First-principles data

DFT-r2SCAN predicts that the (100) surface of Pr2NBi (P4/nmm) (4.6 Å film) has a magnetic moment of 1.00 μ_B/atom.
DFT-HSE06 predicts that ZrLa2CaO6(010) (P21/c) (9.0 Å slab) has an electron affinity of 1.70 eV.
HSE12s gives the (001) surface of Ti5Ru6Al (Immm) (12.9 Å film) (remark: doubtful: it includes the strain energy of another functional's geometry) a surface energy γ of 3.26 J/m^2.
DFT-r2SCAN predicts that a neutral C interstitial in VW (Fd-3m) (32-atom cell, V-rich) has a formation energy E_f of 0.23 eV.
LDA+U predicts that Mn2MgF6(0001) (R-3) (10.1 Å slab) (remark: doubtful: it includes the strain energy of another functional's geometry) has a surface energy γ of 0.22 J/m^2.
DFT-r2SCAN gives the (101) surface of BaAlGeF (P4/nmm) (11.6 Å film) (remark: doubtful: the gap is so narrow that the bands may be crossed or inverted) a calculated VBM–CBM gap of 0.02 eV.
DFT-HSE06 gives FeRbCs2F6(110) (Fm-3m) (13.0 Å slab) a highest spin moment of any atom of 4.271 μ_B.
DFT-PBEsol predicts that Hg2SeTe(110) (I-42d) (4.5 Å slab) has a surface energy γ of 0.15 J/m^2.
PBEsol+SOC predicts that P at the Se position (5-fold site) in Y2CaSe4 (P2/m) (substitution level 1/16) (remark: doubtful: the moment doesn't fit the electron count, so bands are partly filled on this k-mesh) has a net μ_spin per cell of 0.775 μ_B, a highest spin moment of any atom of 0.158 μ_B and a largest orbital moment magnitude on any atom of 0.007 μ_B.
r²SCAN+SOC gives Mo at the Al position in aluminum diboride (AlB2) (P6/mmm) (substitution level 1/24) (remark: doubtful) an average DOS within approximately ±0.4 eV of the Fermi level of 0.126 states/eV per atom.
DFT-HSE06 gives the (11-20) surface of HfTi2C2N (P3m1) (9.3 Å film) an average DOS within approximately ±0.2 eV of the Fermi level of 0.246 states/eV per atom.
DFT-r2SCAN gives Ga4Cd3PtSr2 (P-4m2) (remark: doubtful: the k-mesh, or the interpolation on it, may be too coarse) a unit cell dimension a of 4.581 Å and a cell parameter along the c axis of 10.86 Å.
DFT-r2SCAN gives Zr4Ga2Se3S5 (Cm) an average DOS within approximately ±0.4 eV of the Fermi level of 0.320 states/eV per atom.
r²SCAN+D3(BJ) gives the (100) surface of CaZn3Al (I4mm) (8.3 Å film) an average DOS within approximately ±0.2 eV of the Fermi level of 0.454 states/eV per atom.
DFT-PBEsol gives Zn at the Cu position in Cu2AuLa2 (P4/mbm) (substitution level 1/12) a substitutional energy of -0.09 eV.
r²SCAN+rVV10 gives In2Ni6C(111) (Fm-3m) (13.0 Å slab) an electron work function of 4.89 eV.
DFT (LDA) gives Pd at the Pt position in In2Pt3 (P63/mmc) (substitution level 1/24) (remark: doubtful) an average DOS within approximately ±0.4 eV of the Fermi level of 0.225 states/eV per atom.
BEEF-vdW predicts that La8Ge5As (I-4) has an average DOS within approximately ±0.4 eV of the Fermi level of 0.720 states/eV per atom.
OFR2 predicts that Cu3Pt6WMo2 (Cmmm) has an average DOS within approximately ±0.4 eV of the Fermi level of 0.564 states/eV per atom.
DFT-PBEsol gives Ag2YLa (P4/mmm) a heat of formation of -0.29 eV per atom.
PET-OMat-S (machine-learned potential) gives a neutral Ti-on-Nb antisite defect in Nb4TiC4 (I4/m) (relative to the pure elements, supercell of 36 atoms) a formation energy E_f of -0.65 eV.
DFT-PBEsol predicts that the (11-20) surface of MgSnF6 (R-3) (5.3 Å film) (remark: doubtful: the cells may differ in a second way, such as a distortion that only some of them made, so their differences needn't come from the stated change) has a surface energy γ of 0.52 J/m^2.
DFT-HSE06 predicts that Na2CsH2F(010) (Immm) (4.6 Å slab) has a distance between the top and bottom atomic planes of the slab of 2.568 Å and a minimum distance between any two atoms of 2.171 Å.
DFT-HSE06 predicts that Zn4SeTe3 (P3m1) (remark: doubtful: it includes the strain energy of another functional's geometry) has a heat of formation of -0.65 eV per atom.
DFT-r2SCAN gives Bi substituting for V in B-V2O5 (C2/c) (1 in 8) a substitutional energy of 6.22 eV.
DFT-PBEsol predicts that a neutral missing Sb atom in PdSrSb (I41md) (30-atom supercell) has an average DOS within approximately ±0.4 eV of the Fermi level of 0.470 states/eV per atom.
MACE-MPA-0 (machine-learned potential) predicts that NiNbGe(010) (Pnma) (3.7 Å slab) has a surface energy γ of 1.99 J/m^2.
optB88-vdW gives TiSnAu2Te4 (Fmm2) a calculated VBM–CBM gap of 0.00 eV.
BLYP predicts that Hf5N4(100) (I4/m) (10.6 Å slab) (remark: doubtful: it includes the strain energy of another functional's geometry) has a surface energy γ of 1.76 J/m^2.
BEEF-vdW gives a slab model of the (110) surface of Al5Cu2Ni2Ru (ca. 8 Å thick, in the ordered crystal's own setting) an electron work function of 4.90 eV.
PBEsol+SOC gives NdTeCl (P4/nmm) an average DOS within approximately ±0.2 eV of the Fermi level of 1.474 states/eV per atom, a highest spin moment of any atom of 2.958 μ_B and a largest orbital moment magnitude on any atom of 1.934 μ_B.
GAM gives a neutral Sr-on-Ca antisite defect in PtCa3Sr (Pm-3m) (40-atom supercell) an average DOS within approximately ±0.4 eV of the Fermi level of 0.662 states/eV per atom.